Relaxed structures from a DFT study of the reaction Cl* + H* → HCl(g) (recombinative desorption) at the two atoms of one dimer (Ge-Cl and Sn-H) on otherwise Cl-covered Ge(001)-2×1

They can include metastable forms and reference structures, such as a clean host or a free molecule. Learned potentials proposed many of the starting structures, and made any amorphous part.

A slab (Cl15Ge111H33Sn), relaxed in r2SCAN+rVV10 with the first 64 atoms held:
160
Lattice="16.001 0 0 0 16.001 0 0 0 25" pbc="T T F"
H 2 0.829 6
H 6 0.829 6
H 10.001 0.829 6
H 14.001 0.829 6
H 2 3.171 6
H 6 3.171 6
H 10.001 3.171 6
H 14.001 3.171 6
H 2 4.829 6
H 6 4.829 6
H 10.001 4.829 6
H 14.001 4.829 6
H 2 7.171 6
H 6 7.171 6
H 10.001 7.171 6
H 14.001 7.171 6
H 2 8.83 6
H 6 8.83 6
H 10.001 8.83 6
H 14.001 8.83 6
H 2 11.172 6
H 6 11.172 6
H 10.001 11.172 6
H 14.001 11.172 6
H 2 12.83 6
H 6 12.83 6
H 10.001 12.83 6
H 14.001 12.83 6
H 2 15.172 6
H 6 15.172 6
H 10.001 15.172 6
H 14.001 15.172 6
Ge 2 2 7
Ge 6 2 7
Ge 10.001 2 7
Ge 14.001 2 7
Ge 2 6 7
Ge 6 6 7
Ge 10.001 6 7
Ge 14.001 6 7
Ge 2 10.001 7
Ge 6 10.001 7
Ge 10.001 10.001 7
Ge 14.001 10.001 7
Ge 2 14.001 7
Ge 6 14.001 7
Ge 10.001 14.001 7
Ge 14.001 14.001 7
Ge 0 2 8.414
Ge 4 2 8.414
Ge 8.001 2 8.414
Ge 12.001 2 8.414
Ge 0 6 8.414
Ge 4 6 8.414
Ge 8.001 6 8.414
Ge 12.001 6 8.414
Ge 0 10.001 8.414
Ge 4 10.001 8.414
Ge 8.001 10.001 8.414
Ge 12.001 10.001 8.414
Ge 0 14.001 8.414
Ge 4 14.001 8.414
Ge 8.001 14.001 8.414
Ge 12.001 14.001 8.414
Ge 4.027 0 9.822
Ge 7.972 0 9.821
Ge 12.028 0 9.822
Ge 15.975 0 9.821
Ge 4.028 3.999 9.821
Ge 7.975 4.002 9.826
Ge 12.022 4 9.823
Ge 15.975 3.999 9.821
Ge 4.029 8 9.822
Ge 7.975 8.001 9.825
Ge 12.029 8 9.822
Ge 15.973 8.001 9.824
Ge 4.028 12.001 9.822
Ge 7.975 12 9.826
Ge 12.022 12.001 9.823
Ge 15.975 12.002 9.821
Ge 2 0 11.159
Ge 9.999 0 11.157
Ge 2.002 4 11.159
Ge 9.999 4.009 11.172
Ge 2.002 8.001 11.158
Ge 10.004 8.001 11.162
Ge 2.002 12.001 11.159
Ge 9.999 11.992 11.172
Ge 5.999 0 11.308
Ge 14.003 0 11.306
Ge 5.998 4.002 11.31
Ge 13.999 3.996 11.301
Ge 6 8.001 11.311
Ge 13.999 8 11.311
Ge 5.998 11.999 11.31
Ge 14 12.005 11.301
Ge 2 2 12.535
Ge 10 1.999 12.536
Ge 2.006 6 12.534
Ge 2.006 10.001 12.534
Ge 2 14.001 12.535
Ge 9.999 14.002 12.535
Ge 10.008 6.013 12.552
Ge 10.007 9.988 12.552
Ge 5.998 2 12.764
Ge 14.002 1.998 12.762
Ge 5.999 6.001 12.769
Ge 13.998 5.989 12.755
Ge 5.999 10 12.769
Ge 13.998 10.011 12.755
Ge 5.998 14.001 12.764
Ge 14.002 14.003 12.762
Ge 0.089 2 14.078
Ge 3.91 2 14.079
Ge 8.087 1.999 14.077
Ge 11.914 1.98 14.077
Ge 0.085 5.991 14.061
Ge 3.909 6.004 14.089
Ge 8.087 6.012 14.082
Ge 11.925 5.974 14.083
Ge 0.085 10.008 14.061
Ge 3.909 9.997 14.089
Ge 8.087 9.989 14.082
Ge 11.925 10.027 14.083
Ge 0.088 14 14.078
Ge 3.91 14.001 14.079
Ge 8.086 14.003 14.077
Ge 11.914 14.021 14.076
Ge 0.739 -0.001 15.333
Ge 3.26 0 15.335
Ge 8.733 0 15.336
Ge 11.254 0 15.338
Ge 0.738 4.001 15.331
Ge 3.26 3.999 15.336
Ge 8.741 4.002 15.322
Ge 11.262 3.977 15.307
Ge 0.711 7.999 15.306
Ge 3.232 8.001 15.346
Ge 0.738 11.999 15.331
Ge 3.259 12.002 15.336
Ge 8.741 11.999 15.322
Ge 11.262 12.025 15.307
Ge 8.651 8 15.398
Sn 11.326 8.001 15.623
H 11.926 8.002 17.219
Cl 11.991 4.059 17.338
Cl 7.617 8 17.294
Cl 15.903 7.999 17.306
Cl 11.991 11.944 17.338
Cl 3.996 0 17.356
Cl 7.995 0 17.356
Cl 11.995 0.001 17.358
Cl 15.999 0 17.352
Cl 3.996 3.997 17.356
Cl 8.029 4.009 17.354
Cl 15.998 4.008 17.351
Cl 3.878 8.001 17.396
Cl 3.996 12.007 17.357
Cl 8.028 11.993 17.353
Cl 15.997 11.993 17.351
